| crystal | symmetry | case | method | remark | result |
|---|---|---|---|---|---|
| HF-induced splitting of the Si–N bond in a water-solvated silicon nitride cluster (Si(NH2)3-NH2) | - | extra explicit waters: 6, etchant: 1 M, mechanism: associative | ωB97M-V/SMD//B3LYP-D4 | this method missed its lab check | complexation free energy at 25 °C (reactant complex minus separated reactants) -13.0 kJ/mol; activation free energy from the separated reactants to the first transition state (Si–F bond formation) at 25 °C 12.0 kJ/mol; Gibbs free energy change for forming the intermediate adduct from the separated reactants at 25 °C -47.6 kJ/mol; Gibbs free energy change ΔG on going from the separated reactants to the second TS (Si–N scission) at 25 °C -28.2 kJ/mol; relative Gibbs energy of the post-reaction complex (25 °C, separated reactants as zero) -97.2 kJ/mol |
| non-crystalline Ga2O3 | - | O atom (bonded to 2 Ga; to 3 Ga without the defect; 3.68 Å from the defect) at an O vacancy (charge 0; the missing O was bonded to 3 Ga; nearest metals Ga at 1.4 Å, Ga at 1.5 Å, Ga at 2.3 Å, Ga at 3.3 Å and Ga at 3.3 Å) | DFT (r2SCAN) | such values missed their lab check; a learned potential made the glass | C_Q(¹⁷O) -4.93 MHz; η (EFG) 0.83 |
| cubic Y2O3 | Ia-3 | N-Si pair (N_O–Si_Y), charge -1, spin 1/2, on the Y site with 6 O at a mean 2.28 Å, about C1 symmetry, nucleus: Y with 6 O at 2.22 to 2.78 Å, 3.89 Å from the atom with the most spin | DD-PBE0 on HSE06 geometries | this charge is never the stable one | spin density integrated over the atom's Voronoi cell 0.218 electrons |
| diamond cubic Si | - | Au-Sb pair (Au_Si–Sb_Si), charge -1, spin 1/2, about Cs symmetry, nucleus: Si with 3 Si at 2.32 to 2.33 Å and 1 Au at 2.35 Å, 2.35 Å from the atom with the most spin | PBEsol on HSE06 geometries | rough, as it's sensitive to the k-mesh; the isotropic part lacks core polarization | A_iso(²⁹Si) 9.69 MHz; axial component b of the ²⁹Si hyperfine tensor (A∥ = a + 2b) 0.04 MHz |
| NbAl3 | I4/mmm | Al vacancy hopping, diffusion of a constituent element | RPBE on r2SCAN geometries | not checked against measurements; activation energies built on it missed their lab check | barrier to migration parallel to the (001) plane 0.88 eV; upper-bound activation energy for migration in three dimensions 1.16 eV |
| interstitial O in amorphous InGaZnO4 (cooled at 270 K/ps) | - | at a site where it rests at charge 0 as a peroxide ion, with O bonded to Ga at 2.05 Å, and O bonded to Zn at 1.98 Å, In at 2.28 Å, In at 2.29 Å | DFT (r2SCAN) | a learned potential made the glass; not checked against measurements, and a related check on crystals missed; a single hole may be bound too weakly; one site in one model; includes a lasting rearrangement of the glass; a lower form of another sort isn't counted | double acceptor level (-/2-) above Ev 0.22 eV |
| RuTi | Pm-3m | substitutional La on the Ru site (La_Ru), rich limits from the elemental reference phases or the onset of spontaneous vacancy formation, neglecting secondary compound phases | RPBE on r2SCAN geometries | not checked against measurements; may not be converged with the cell's size | La impurity formation energy in the Ru-rich limit, referenced to bulk La 5.55 eV; La impurity formation energy in the Ti-rich limit, referenced to bulk La 4.06 eV |
| Ga-Zn-O in the amorphous phase (Ga:Zn at. ratio 1:5) | - | H atom (neighbours Zn at 1.68 Å (which has 3 O), Zn at 1.68 Å (3 O); nearest O at 2.83 and 2.91 Å) at an O vacancy holding one H (charge 0; as H on metal; the missing O was bonded to 4 Zn; nearest metals Zn at 2.0 Å, Zn at 2.0 Å, Zn at 2.1 Å, Zn at 2.3 Å and Zn at 3.5 Å) | LAK on r2SCAN geometries | a learned potential made the glass; it may ionize in a larger cell; this form is never the stable one in HSE06 | integrated s spin density within the atom's PAW sphere 0.017 electrons |
| gas-phase reaction Zr(CH3O)Cl3 + CH3OH → Zr(CH3O)2Cl2 + HCl | - | - | transition-state theory with Eckart tunneling on r2SCAN-D4//ωB97X-D3(BJ) | the same calculation in ωB97M-V missed its lab check on rates | log10 k at 100 °C (high-pressure limit, k in cm³ molecule⁻¹ s⁻¹) -14.1; log10 k at 200 °C (high-pressure limit, k in cm³ molecule⁻¹ s⁻¹) -14.1; log10 k at 300 °C (high-pressure limit, k in cm³ molecule⁻¹ s⁻¹) -14.1; log10 k at 400 °C (high-pressure limit, k in cm³ molecule⁻¹ s⁻¹) -14.0 |
| wet-etch step in which H2O2 cleaves the Ga-N bond of Ga(NH2)2(NH3)-NHGa(NH2)2(NH3), a cluster representing GaN, in water without breaking its own O-O bond | - | extra explicit H2O: 3, etchant: 1 mol/L, path: alternative to lowest found, mechanism: metal binds incoming group first | r2SCAN-D4/SMD//B3LYP-D4 | this method missed its lab check; the metal has fewer neighbors than in many solids, so may react far more easily than its film; the metal may hold too few waters; ωB97M-V's barriers on metals are below measured ones; forms with a further bridge, which can be much lower, were left out | Δ‡G at 25 °C (greatest increase from the reactants or any preceding local minimum) 46.5 kJ/mol |
| β-Si3N4(0001) with 6.0 NH2/nm² and 6.0 NH/nm² | - | band of the antisymmetric deformation of CH3 bonded to C (mixed with the scissor of CH2 bonded to C and N; 2 modes per cell) at the reacting site after the step N-Hf(NH2)(NEtMe)2* + NH3 → N-Hf(NH2)2(NEtMe)* + HNEtMe (earlier: Hf(NEtMe)4 binds at N-H and loses NEtMe as HNEtMe, then NH3 replaces the grafted group's NEtMe with NH2, releasing HNEtMe), cell covering 1.5 square nanometres | DFT (PBEsol) | not checked against measurements; the product may have lower forms | out-of-plane IR intensity per cell 4.7 km/mol |
| clean GaAs(110) | - | reaction Ga(CH3)3(g) → Ga(CH3)2* + CH3* (dissociative adsorption; Ga(CH3)2 goes to the As atom and CH3 to the Ga atom) at two bonded surface atoms (bare Ga and bare As), 1.35 nm² cell | r2SCAN+rVV10 | not checked against measurements | binding energy before reaction (negative if bound) -0.98 eV |
| PtAl2 | Fm-3m | substitutional Sn on the Pt site (Sn_Pt) | optB86b-vdW on r2SCAN geometries | not checked against measurements | solution energy of Sn relative to bulk Sn and bulk Pt 2.76 eV |
| bond cleavage in Mo(C6H6)2* yielding Mo(C6H6)* and C6H6* on a hexagonal MoSi2(10-11) surface terminated by Si atoms | - | - | harmonic transition-state theory on rev-vdW-DF2 | this method missed its lab check on barriers; DFT didn't follow the whole path | log10 kf(200 °C) in s⁻¹ 2.2; log10 kf(300 °C) in s⁻¹ 4.1; log10 kf(400 °C) in s⁻¹ 5.4; log₁₀(k_−1/s⁻¹), reverse step, per site with θ = 1 for each reacting adsorbate, T = 300 °C -15.7; log₁₀ of the surface reaction probability per collision from the gas phase at 300 °C -2.5 |
| *CH3C(O)O + *O → *CH2C(O)O + *OH on Rh(100) | - | - | harmonic transition-state theory on optB88-vdW//rev-vdW-DF2 | the same calculation in rev-vdW-DF2 missed its lab check on barriers | lg(kf/s⁻¹) at 200 °C, site-normalised, unit coverages 1.4; lg(kf/s⁻¹) at 300 °C, site-normalised, unit coverages 3.0; lg(kf/s⁻¹) at 400 °C, site-normalised, unit coverages 4.2; log₁₀(k_−1/s⁻¹), reverse step, per site with θ = 1 for each reacting adsorbate, T = 300 °C 5.0 |
| reconstructed F-terminated a-SiO2 surface | - | one impact of a neutral 50 eV Ar atom, 30° from the surface normal, b = 1.24 Å from O (2.6 Å below top) and b = 1.90 Å from Si (4.0 Å below top), T_slab = 0 K | r2SCAN molecular dynamics | not checked against measurements; the slab is thin for this impact; one trajectory, not a mean; a learned potential made the glass | number of unhealed bond breaks in the slab 0.00 |
| Mo | Im-3m | cleavage fracture on a (100) plane decorated with Ir_Mo substitutional defects, iridium sheet concentration 2.52/nm², equivalent to 1 in every 4 primitive planar cells, neutral supercell, split at an interlayer distance of 1.58 Å and then relaxed, Ir on the exposed face | DFT (r2SCAN) | r2SCAN probably overstates the clean faces' magnetism | net Bader charge of iridium -1.15 e; nearest Ir–Mo separation 2.597 Å; signed perpendicular distance Δz of Ir above the outermost atom of the host -0.08 Å |
| polar Pca2₁ HfO2 containing Eu on 6.25% of cation sites together with compensating O-site vacancies on 1.56% of O sites | - | zero stress, single Hf30Eu2O63 SQS cell, homogeneous polarization switching with polar and spacer layers interchanged | DFT (PBEsol) | the same calculation in r2SCAN+rVV10 missed its lab check; another path to the same state is lower; real films switch at far lower fields | ideal coercive field from the steepest point of the switching energy profile, forward 15.8 MV/cm; ideal coercive field from the steepest point of the switching energy profile, backward 12.9 MV/cm |
| unsupported (101) nanosheet comprising 6 cationic layers of t-HfO2 (P42/nmc) | - | indexed on a 3.6 × 3.6 × 5.2 Å cell, with 2 H2O taken up on each face, doped with 1 Si for Hf per 45 Å² cell, dopants in the outermost cation layer at the face with the lower vacuum level before doping | PBEsol on r2SCAN+rVV10 geometries | the same calculation in r2SCAN+rVV10 missed its lab check; includes the doped film's leaving its phase | E_seg(Si) relative to a mid-film site (negative means segregation is preferred) -0.585 eV per Si |
| ZrO2:N in the monoclinic P21/c phase, N on 3.12% of the anion sublattice, compensating V_O on 1.56% of sites | - | epitaxially constrained to the polar phase's 0% biaxially strained (001) plane, in its own most stable orientation, Zr32O61N2 cell | HSE06 on r2SCAN+rVV10 geometries | not checked against measurements | relative energy (polar Pca2_1 film = 0) -59.8 meV per formula unit |
| CH3CH* → CH3* + CH* on Si/Ti-terminated Ti5Si3(0001) | - | - | harmonic transition-state theory on r2SCAN+rVV10//rev-vdW-DF2 | the same calculation in rev-vdW-DF2 missed its lab check on barriers; run without spin, with rev-vdW-DF2's change with spin added; the program warned about an electronic state | log10 kf(200 °C) in s⁻¹ 2.2; log10 kf(300 °C) in s⁻¹ 4.3; log10 kf(400 °C) in s⁻¹ 5.9; log₁₀(k_−1/s⁻¹), reverse step, per site with θ = 1 for each reacting adsorbate, T = 300 °C -5.0 |
| HfZrO4 | Pc | La-H pair (La_Hf–H_i), polar orthorhombic phase, Hf and Zr in alternate (001) planes, charge -2, atom: Hf with 7 O at 2.10 to 2.30 Å and 1 H at 2.15 Å, 2.2 Å from the defect | r2SCAN ΔSCF | such values missed their lab check, which had only other elements; the frozen core may make Hf's shifts 10 to 20% too large | Hf 4f XPS chemical shift relative to the defect-free host -0.28 eV; Hf 4f initial-state CLS vs. defect-free bulk -0.16 eV; final-state contribution to the Hf 4f core-level shift relative to the perfect crystal -0.12 eV |
| substitutional S on the O site near the interface of amorphous HfO2 on monolayer WS2 | - | 6.0 Å into the amorphous HfO2 from interface 1, at a site bonded to 3 Hf, Fermi level at the VBM of monolayer WS2, against orthorhombic S8 and O2 molecules | r2SCAN+rVV10 | one site in one model; not checked against measurements | formation energy, charge state +2 2.99 eV; formation energy, charge state +1 3.74 eV; formation energy, charge state 0 3.55 eV |
| zinc-blende SiC | - | substitutional Cu on the Si site (Cu_Si), 3C polytype, charge -2, spin 1/2, about C1 symmetry, nucleus: Si with 4 C at 1.83 to 1.91 Å, 3.05 Å from the atom with the most spin | r2SCAN on HSE06 geometries | - | spin density integrated over the atom's Voronoi cell 0.007 electrons |